DFT results

When tetragonal MnP<sub>4</sub> (space group I4/mmm) (starting from the I4/mmm structure) is calculated with DFT-PBEsol (remark: not the ground state), the lattice constant a is 5.365 Å, the lattice constant c is 4.951 Å, the density is 4.168 g/cm³, the mean distance to the nearest neighbour is 2.211 Å and the shortest distance from Mn to another atom is 2.211 Å. Experimentally, MnP4 (monoclinic 8-layer (8L), C2/c) has a density of 4.082 g/cm³ (298 K, X-ray density).